Simulation summary

r²SCAN predicts that the Ga_Si–Va_Si center in diamond cubic elemental silicon (total magnetization (μB): 0 for q = +1, 1 for q = 0) has a mass-weighted displacement ΔQ between the charge states (+1/0) of 2.37 amu^½ Å and a largest displacement of an atom between the charge states (+1/0) of 0.23 Å.
HISS gives S_O in baddeleyite-type hafnium(IV) oxide (at the O site with 3 Hf neighbors (average distance 2.08 Å), spin moment 1 μB in the +5 charge state and 0 μB in the +4 charge state) (remark: it has rearranged away from the named sites; one charge is never the lowest (negative U); the same atoms are lower as another defect; an unsure charge correction) a mass-weighted displacement ΔQ between the charge states (+5/+4) of 4.59 amu^½ Å and a largest displacement of an atom between the charge states (+5/+4) of 0.39 Å.